DFT results

HSE06-D3(BJ)//r2SCAN+rVV10 gives the reaction ZrCl* + F* + HCl(g) → ZrCl2* + HF(g) at a top Zr atom (originally bonded to 6 F) on β-ZrF4(-111) (1.80 nm² cell) (remark: not checked against measurements) a reaction energy of the ligand's uptake of 0.36 eV.